At the r2SCAN+rVV10 level, tetragonal GeO<sub>2</sub>(100) covered by NaCl-type KH(100) shows a work of separation of 0.29 J/m², a shortest distance across of 3.01 Å and an interface dipole of -1.57 eV.